DFT results

Formula	System	Functional	Remark	Result
V_O with added N near the a-Al₂O₃/a-InGaZnO₄ interface	within non-crystalline InGaZnO₄, 0.7 Å from interface no. 2	HISS	one site in one model; the passivant doesn't stay bonded at the defect; includes a wider rearrangement of the stack; an unsure charge correction; its depth differs with its charge; the same calculation in HSE06 missed its lab check	Fermi level above the amorphous InGaZnO₄ VBM at which charge states +5 and +1 have equal formation energy 2.15 eV
V_O with added S near the a-SiO₂/a-InGaZnO₄ interface	within non-crystalline SiO₂, 5.6 Å from interface no. 1	HSE06	one site in one model; this method missed its lab check	Fermi level above the amorphous InGaZnO₄ VBM at which charge states +1 and 0 have equal formation energy 2.53 eV
an O vacancy with added S near the interface of amorphous HfO2 on amorphous InGaZnO4	0.8 Å into the amorphous InGaZnO4 from interface 1	HSE06	one site in one model; a metastable level; the passivant doesn't stay bonded at the defect; includes a wider rearrangement of the stack; an unsure charge correction; this method missed its lab check	Fermi level above the amorphous InGaZnO₄ VBM at which charge states +5 and +4 have equal formation energy 1.54 eV